First-principles data

compound & symmetry & system & theory & remark & result & measured \\
\hline
LaFI$_{2}$ & - & 2D sheet, parallel bilayer, I-on-I stacking & HSE12 & - & calculated E$_{g}$^dir 4.086 eV & - \\
ordered W$_{0.5}$Mo$_{0.5}$Ru & P4/mmm & - & TM & doubtful: it includes the strain energy of another functional's geometry & enthalpy of formation 0.07 eV/atom & - \\
LaNi & P6$_{3}$/mmc & - & DFT (PBEsol) & - & V/N 22.1 Å^3/atom & - \\
NiZn3 & I4/mmm & - & PBEsol+DMFT & - & calculated energy gap 0.00 eV & - \\
rock-salt InSe & Fm-3m & - & SG4 & - & calculated energy gap 0.00 eV & InSe (phase not stated): band gap = 1.2 eV (direct, bulk) \\
CoPb$_{2}$ & I4/mcm & - & HSE06 hybrid DFT & - & calculated energy gap 0.00 eV & - \\
TaWRh$_{4}$Ni$_{2}$ & Cm & 2/2 superlattice & HSE06 hybrid DFT & - & V/N 13.4 Å^3/atom & - \\
Hf$_{2}$SiGeO$_{8}$ & I-4m2 & 1/1 superlattice & HSE06 hybrid DFT & - & calculated energy gap 6.97 eV & - \\
BaSr$_{3}$In$_{4}$P$_{4}$ & I4mm & - & DFT (PBEsol) & - & V/N 28.7 Å^3/atom & - \\
ordered Ta$_{3}$Al$_{0.5}$Ga$_{0.5}$ & C2/m & 2/2 superlattice & PET-OMAD-S (machine-learned potential) & - & V/N 17.0 Å^3/atom & - \\
wurtzite indium phosphide & - & - & DFT (PBEsol) & - & bulk modulus K 67 GPa & InP (cubic, F-43m): bulk modulus = 71 GPa \\
InBiTeSe & R3m & 1 + 1 superlattice & BLYP & - & v$_{t}$ (polycrystal) 1.431 km s⁻¹; Debye temperature from elastic constants 142.4 K & - \\
LaAg$_{2}$In$_{2}$ & I4/mmm & - & TM & - & V/N 24.1 Å^3/atom & - \\
Ni3Bi & Pm-3m & - & PET-OMat-S (machine-learned potential) & - & V/N 14.0 Å^3/atom & - \\
ordered InSe$_{0.5}$S$_{0.5}$ & P4/mmm & 3/3 superlattice & SG4 & - & DOS within ~0.4 eV of E$_{F}$ 0.459 states/eV per atom & - \\
CuAgC4N6 & C2/m & 1 + 1 superlattice & M11 & - & calculated energy gap 8.89 eV & - \\